Computed values

RPBE run on Mg substituting for Al at the Σ5 (310)[001] symmetric tilt grain boundary in θ-CuAl2, solute coverage 1.1 atoms/nm² (remark: not checked against measurements; may include another fault beside the boundary) finished: segregation energy from the same sort of site in bulk CuAl2 (negative if bound) at the most stable site = -0.36 eV